First-principles data

Ba$_3$Pd$_2$P$_4$ in C2/m, monoclinic
functional: PET-OMat-S (machine-learned potential)
remark: without LO-TO splitting
highest zone-center phonon: 341 cm⁻¹

CdAl$_2$O$_4$ in P$\bar{4}$2m, tetragonal
functional: MACE-MPA-0 (machine-learned potential)
remark: without LO-TO splitting
highest zone-center phonon: 693 cm⁻¹

In2Ga3As3Sb2 in R3m
functional: PET-OMAD-S (machine-learned potential)
remark: without LO-TO splitting
highest zone-center phonon: 248 cm⁻¹

Ca$_3$Ta$_2$O$_3$Se$_4$ in P6$_3$, hexagonal
functional: SevenNet-l3i5 (machine-learned potential)
remark: without LO-TO splitting
highest zone-center phonon: 747 cm⁻¹

Y$_2$Co$_5$P$_2$ in P4/mmm, tetragonal
functional: DFT-PBEsol
remark: without LO-TO splitting
highest zone-center phonon: 454 cm⁻¹

Au$_2$Mo$_2$O$_7$ in P$\bar{1}$, triclinic
functional: SevenNet-0 (machine-learned potential)
remark: without LO-TO splitting
highest zone-center phonon: 939 cm⁻¹

TaAu$_2$ in Immm, orthorhombic
functional: PET-OMat-S (machine-learned potential)
remark: without LO-TO splitting
highest zone-center phonon: 149 cm⁻¹

Ga$_4$Al$_3$N$_3$As$_4$ in Imm2, orthorhombic
functional: SevenNet-0 (machine-learned potential)
remark: without LO-TO splitting
highest zone-center phonon: 439 cm⁻¹

MnFe$_4$Co$_2$Pt in I4/mmm, tetragonal
functional: DFT (r2SCAN)
remark: without LO-TO splitting
highest zone-center phonon: 313 cm⁻¹

RuZrNbN$_2$ in R3m, rhombohedral
functional: PET-OMat-S (machine-learned potential)
remark: without LO-TO splitting
highest zone-center phonon: 567 cm⁻¹

AsCl$_3$ in R$\bar{3}$, rhombohedral, under 6 GPa pressure
functional: DFT (LDA)
remark: doubtful: it relaxed to a cell whose proportions differ from the given one's by over 8%; without LO-TO splitting
highest zone-center phonon: 329 cm⁻¹

Mg3BN3 in P4/mmm, +1.5% biaxial strain in the (100) plane
functional: PET-MAD-S 1.6 (machine-learned potential)
remark: without LO-TO splitting
highest zone-center phonon: 1730 cm⁻¹

Ga$_4$AlInN$_6$ in Cmmm, orthorhombic, uniaxial strain ε = -0.8% along [001]
functional: GFN1-xTB (tight binding)
remark: without LO-TO splitting
highest zone-center phonon: 468 cm⁻¹

UIr$_2$Ge$_2$ in I4/mmm, tetragonal
functional: CHGNet 0.3.0 (machine-learned potential)
remark: not the ground state; without LO-TO splitting
highest zone-center phonon: 247 cm⁻¹

CoPt$_5$ in Amm2, orthorhombic
functional: EAM (force field)
remark: without LO-TO splitting
highest zone-center phonon: 213 cm⁻¹

WPd$_3$Rh$_5$ in Imm2, orthorhombic
functional: SevenNet-l3i5 (machine-learned potential)
remark: without LO-TO splitting
highest zone-center phonon: 204 cm⁻¹

Y$_4$AsC$_2$Se in P2/m, monoclinic
functional: DFT-PBEsol
remark: without LO-TO splitting
highest zone-center phonon: 460 cm⁻¹

Lu3GeS2 in C2/c
functional: MACE-MPA-0 (machine-learned potential)
remark: without LO-TO splitting
highest zone-center phonon: 260 cm⁻¹

CaYPt$_2$Ga in Imm2, orthorhombic
functional: DFT-PBEsol
remark: without LO-TO splitting
highest zone-center phonon: 220 cm⁻¹

Pd$_5$Ni in P$\bar{6}$2m, hexagonal
functional: DFT (r2SCAN)
remark: doubtful: the run may have ended in a false, metastable or unconverged electronic or spin state; without LO-TO splitting
highest zone-center phonon: 222 cm⁻¹

C$_{13}$H$_6$F$_4$O$_4$Te in P2$_1$2$_1$2$_1$, orthorhombic
functional: r²SCAN+D3(BJ)
remark: without LO-TO splitting
highest zone-center phonon: 3248 cm⁻¹

Ca$_3$MgGe$_4$O$_{12}$ in Pm, monoclinic
functional: rigid-ion Morse (force field)
remark: without LO-TO splitting
highest zone-center phonon: 952 cm⁻¹

GaAl$_3$P$_3$Bi in R3m, rhombohedral
functional: GFN1-xTB (tight binding)
remark: without LO-TO splitting
highest zone-center phonon: 337 cm⁻¹

C4H3BrN2 in P21/c
functional: rVV10
remark: without LO-TO splitting
highest zone-center phonon: 3085 cm⁻¹

Y$_4$CuZn in P4/mmm, tetragonal
functional: MACE-MPA-0 (machine-learned potential)
remark: without LO-TO splitting
highest zone-center phonon: 135 cm⁻¹

Pt$_4$CuAl$_3$ in P2/m, monoclinic
functional: EAM (force field)
remark: doubtful: it relaxed to a cell whose proportions differ from the given one's by over 8%; without LO-TO splitting
highest zone-center phonon: 317 cm⁻¹

Ta$_2$IrGe$_2$ in P4/mbm, tetragonal
functional: MACE-MPA-0 (machine-learned potential)
remark: without LO-TO splitting
highest zone-center phonon: 278 cm⁻¹

Cs$_2$LiIrO$_6$ in Fm$\bar{3}$m, cubic
functional: MACE-MPA-0 (machine-learned potential)
remark: without LO-TO splitting
highest zone-center phonon: 683 cm⁻¹

Mn$_5$Ni in Pmmm, orthorhombic
functional: SevenNet-l3i5 (machine-learned potential)
remark: without LO-TO splitting
highest zone-center phonon: 374 cm⁻¹

Zr$_6$FeGa$_5$ in Immm, orthorhombic
functional: DFT-PBEsol
remark: without LO-TO splitting
highest zone-center phonon: 236 cm⁻¹

ZrSiTe, sheet, +1% uniaxial strain along a shortest lattice vector
functional: CHGNet 0.3.0 (machine-learned potential)
remark: without LO-TO splitting
highest zone-center phonon: 301 cm⁻¹

Mn$_2$GeCl$_6$ in P$\bar{3}$1m, trigonal
functional: DFT (LDA)
remark: without LO-TO splitting
highest zone-center phonon: 247 cm⁻¹